The etch step *Zr + *OH + HF(g) + H2O(g) → *Zr-F + H2O(g) + H2O(g) (HF turning OH into H2O, with H2O as the proton's relay) on hydroxylated monoclinic ZrO2(001) with 7.5 bridging OH per nm² (1.07 nm² cell) was studied in r2SCAN+rVV10, where its length of the new zirconium–fluorine bond in the reaction product equals 2.00 Å.